First-principles data

At the HSE06 on r²SCAN geometries level, an H atom (neighbours In at 1.92 Å (which has 5 O), In at 2.17 Å (5 O); nearest O at 2.53 and 2.60 Å) at an O vacancy holding two H (charge 0; as two H on metals; the missing O was bonded to 2 In and 2 Zn; nearest metals Zn at 2.1 Å, In at 2.2 Å, Zn at 2.6 Å, In at 3.2 Å and Ga at 3.4 Å) in low-density amorphous InGaZnO4 (5.24 g/cm³) (remark: such values missed their lab check, which had only other elements; a learned potential made the glass; includes a lasting rearrangement of the glass) shows a nuclear quadrupole coupling constant C_Q of ²H of 0.033 MHz and an EFG tensor asymmetry of 0.58.